Computed values

Formula & Symmetry & Method & Average volume per atom [Å3/atom] \\
\hline
Ta2W5 & I4/mmm & PET-MAD-S 1.6 (machine-learned potential) & 16 \\
V5Pd & Cmmm & vdW-DF & 14 \\